{"compound": "Ba4OBr6", "space_group": "P63mc, No. 186", "method": "r2SCAN+rVV10", "mean atoms-in-molecules (AIM) basin volume for Ba [Å3]": 26.8, "mean atoms-in-molecules (AIM) basin volume for O [Å3]": 17.0, "mean atoms-in-molecules (AIM) basin volume for Br [Å3]": 38.9}
{"compound": "Cs2AgCeCl6", "space_group": "Fm-3m, No. 225", "method": "r2SCAN+U", "mean atoms-in-molecules (AIM) basin volume for Cs [Å3]": 40.9, "mean atoms-in-molecules (AIM) basin volume for Ag [Å3]": 19.0, "mean atoms-in-molecules (AIM) basin volume for Ce [Å3]": 19.6, "mean atoms-in-molecules (AIM) basin volume for Cl [Å3]": 34.1}